First-principles data

r2SCAN+rVV10 run on LaCuTe2 [P21/c] finished: G = 28 GPa, Young's modulus = 70 GPa
r²SCAN run on tetragonal Ru3Al2Si2 [I4/mmm, No. 139] finished: G = 120 GPa, Young's modulus = 304 GPa
r²SCAN run on cubic Ta [P4_132, No. 213] finished: G = 17 GPa, Young's modulus = 50 GPa; vs experiment: Ta (bcc, Im-3m): shear modulus = 69.2 GPa (polycrystal, 298 K), Young's modulus = 185.7 GPa (polycrystal, 298 K)
r2SCAN+U run on Magnéli phase V3O5 [P2/c, No. 13] finished: G = 94 GPa, Young's modulus = 245 GPa
r²SCAN run on cubic Ni2B [Fm-3m, No. 225] finished: G = 83 GPa, Young's modulus = 224 GPa
r2SCAN+rVV10 run on Cr2Ge3O12 [P21/c] finished: G = 51 GPa, Young's modulus = 132 GPa
r2SCAN+rVV10 run on BiAlGeO6 [P312] finished: G = 125 GPa, Young's modulus = 311 GPa
r2SCAN+rVV10 run on ScI2Cl [C2/m] finished: G = 7 GPa, Young's modulus = 17 GPa
r2SCAN+rVV10 run on Ge2Nb5S10 [Cmcm] finished: G = 48 GPa, Young's modulus = 117 GPa
LDA run on orthorhombic Ac2Pd6Si [Pmmn, No. 59] finished: G = 24 GPa, Young's modulus = 68 GPa
r²SCAN run on trigonal KY3Hf4Sb2Te2O24 [P-3, No. 147] finished: G = 48 GPa, Young's modulus = 124 GPa
r2SCAN+rVV10 run on orthorhombic Sc2TiO5 [Cmcm, No. 63] finished: G = 69 GPa, Young's modulus = 184 GPa
r²SCAN run on monoclinic Cs2Rb2Ge4Nb2O15 [C2, No. 5] finished: G = 24 GPa, Young's modulus = 62 GPa
r2SCAN+U run on trigonal Ba3CoTa2O9 [P-3m1, No. 164] finished: G = 80 GPa, Young's modulus = 203 GPa
r2SCAN+rVV10 run on LiSr3AlSb2Se2 [P2/m] finished: G = 29 GPa, Young's modulus = 72 GPa
r²SCAN run on orthorhombic InAsO4 [Pbcn, No. 60] finished: G = 89 GPa, Young's modulus = 230 GPa
r²SCAN run on Ru8ZnGa23 [C2/m] finished: G = 61 GPa, Young's modulus = 156 GPa
r²SCAN run on hexagonal Re3TcC2 [P6_3/mmc, No. 194] finished: G = 268 GPa, Young's modulus = 660 GPa
PBEsol run on tetragonal CsMg2Au4 [P4/mmm, No. 123] finished: G = 11 GPa, Young's modulus = 30 GPa
r²SCAN run on orthorhombic AlRuO4 [Cmmm, No. 65] finished: G = 117 GPa, Young's modulus = 299 GPa
r2SCAN+rVV10 run on monoclinic Na3TlF6 [P2_1/c, No. 14] finished: G = 20 GPa, Young's modulus = 52 GPa
r²SCAN run on hexagonal Zr6Sn3C4 [P6_3/mmc, No. 194] finished: G = 93 GPa, Young's modulus = 229 GPa
r²SCAN run on hexagonal ScZr2N2Te [P6_3/mmc, No. 194] finished: G = 86 GPa, Young's modulus = 220 GPa
r²SCAN run on Nb2GaC MAX phase finished: G = 112 GPa, Young's modulus = 280 GPa
r2SCAN+U+rVV10 run on rhombohedral MgVO2 [R-3m, No. 166] finished: G = 123 GPa, Young's modulus = 301 GPa
r²SCAN run on tetragonal Mn2Al3Si [P4mm, No. 99] finished: G = 101 GPa, Young's modulus = 244 GPa
r²SCAN run on cubic Y4Cd3F18 [I-43m, No. 217] finished: G = 36 GPa, Young's modulus = 95 GPa
r²SCAN run on monoclinic Na2TiN2 [C2/c, No. 15] finished: G = 36 GPa, Young's modulus = 93 GPa
r²SCAN run on cubic Mg3Co2 [P4_132, No. 213] finished: G = 33 GPa, Young's modulus = 87 GPa
r²SCAN run on rhombohedral Li4MgO3 [R-3m, No. 166] finished: G = 85 GPa, Young's modulus = 202 GPa
r²SCAN run on cubic CuAsTe [P2_13, No. 198] finished: G = 13 GPa, Young's modulus = 36 GPa
r²SCAN run on hexagonal YZrAs2 [P6_3/mmc, No. 194] finished: G = 64 GPa, Young's modulus = 159 GPa